DFT results

- amorphous SiO₂ with 4.1 OH/nm², reaction C4H7O2* + H2 → nPrCOOH + H* at a full inhibitor layer of butanoic acid (bound by nPrCOOH + OH* → C4H7O2* + H2O; 3.4 per nm²), 1.45 nm² cell, gas at 10 Pa: transition-state theory on r2SCAN+rVV10 (remark: this method missed its lab check on layers' densities and losses; a lower path may exist; one patch of a glass that a learned potential made; the saddle covers only part of the step; the slab has a lower form) Arrhenius activation energy for reaction from the adsorbed state (250 °C) 1.49 eV, log10 of the attempt frequency for reaction from the adsorbed state in s⁻¹ at 250 °C 9.7, log10(k/s⁻¹) from the adsorbed state at 250 °C -4.6, log10 of the rate constant of the reverse reaction in s⁻¹ at 250 °C 5.5, decadic logarithm of the reaction probability per incident molecule at 250 °C -17.3
- amorphous HfO2 with 6.7 F per nm², reaction MoCl5 → MoCl4* + Cl* at a full inhibitor layer of (dimethylamino)trimethylsilane (bound by SiMe3(NMe2) + F* → C2H6N* + SiC3H9F; 2.5 per nm²), 1.19 nm² cell: optB88-vdW//r2SCAN+rVV10 (remark: not checked against measurements; a surface atom is drawn up, over an unknown barrier; one patch of a glass that a learned potential made; the slab has a lower form) ΔE_rxn (separated reactants → adsorbed products) -1.31 eV